First-principles data

## unsupported 7-cation-layer slab model of the (0001) surface of α-Al2O3 (corundum, R-3c), clean (2×2) slab, indexed to a 4.8 Å × 4.8 Å × 13.0 Å cell
one-shot HSE06 on r2SCAN+rVV10 orbitals and geometries results
remark: not checked against measurements; the k-mesh can miss a band edge
IP (average of both sides): 7.47 eV
E_ea averaged over the two sides: 1.19 eV
calculated VBM–CBM gap (counting any surface states): 6.3 eV

## free-standing (111) slab of polar orthorhombic (Pca21) Hf0.5Zr0.5O2 with 5 cation layers, polarization along the c axis, alternating Hf/Zr layers, coverage of 1 HF per 45 Å² on each surface
r2SCAN+rVV10 results
remark: the same calculation in HSE06 missed its lab check; sensitive to the arrangement of H; the k-mesh can miss a band edge
depth of the bulk valence band maximum below the vacuum level of the positive polar face: 7.13 eV
ionization energy from the bulk VBM at the negative polar surface: 8.63 eV

## isolated slab with 6 metal-atom layers built from bulk P21/c HfO2 in the (-111) orientation, clean surfaces, 2 Sc substituting for Hf and 1 O vacancy per 44 Å² cell, dopants in the central layers
r2SCAN+rVV10 results
remark: not checked against measurements; the k-mesh can miss a band edge
ionization energy (IE) on the side with the higher vacuum energy: 6.85 eV
ionization energy of the surface with the lower vacuum level: 6.71 eV
electron affinity (EA) at the higher-vacuum-level face: 3.34 eV
E_EA on the low-vacuum-level side of the slab: 3.21 eV
calculated VBM–CBM gap (counting any surface states): 3.5 eV

## isolated slab with 8 metal-atom layers built from bulk P42/nmc ZrO2 in the (100) orientation, planes indexed in a 3.6 Å × 3.6 Å × 5.2 Å cell, 3 O → 2 N exchanges at a coverage of 1 per 37 Å² cell on each face
HSE06 on r2SCAN+rVV10 geometries results
remark: not checked against measurements; it may have no barrier to the lower form; only metastable; the k-mesh can miss a band edge
IP (average of both sides): 6.18 eV
E_ea averaged over the two sides: 1.56 eV
calculated VBM–CBM gap (counting any surface states): 4.6 eV